compound, space group, system, method, remark, result
alpha-quartz silica, -, "B dopant on a Si site complexed with a N dopant on an O site, charge +1, C1 symmetry, local vibrational mode: the 2nd highest of 3", r2SCAN meta-GGA, may lie within the host's longitudinal optical band, "mode kinetic energy fraction on the defect B 0.29; fractional contribution to the mode's kinetic energy from the larger contributor of 2 oxygen atoms 1.33 Å from the defect's boron 0.27; fraction of the mode's kinetic energy on an O atom 1.33 Å from the defect's B (smaller fraction of 2 such atoms) 0.24; mode kinetic energy fraction on the defect N 0.06; modal KE fraction (O neighbour, 1.34 Å from defect N) 0.04; vibration angle of the defect's B atom with respect to the c-axis 20 deg"
monoclinic hafnium oxide, No. 14, "C dopant on an O site complexed with a Sr dopant on a Hf site, charge +2, at a 3-fold site of O, C1 symmetry, local vibrational mode: the highest of 3, mainly a stretch of O-C", r2SCAN meta-GGA, -, "mode kinetic energy fraction on the defect C 0.63; modal KE fraction (O neighbour, 1.30 Å from defect C) 0.33; modal KE fraction (O neighbour, 1.35 Å from defect C) 0.04"
c-silicon, -, "substitutional Sb complexed with the C interstitial, charge -1, Cs symmetry, local vibrational mode: the highest of 3", r2SCAN meta-GGA, -, mode kinetic energy fraction on the defect C 0.83; mode KE fraction on one Si (1.79 Å from defect C) 0.08; mode KE fraction on one Si (1.77 Å from defect C) 0.07; angle between ⟨110⟩ and the displacement of the defect C atom 9 deg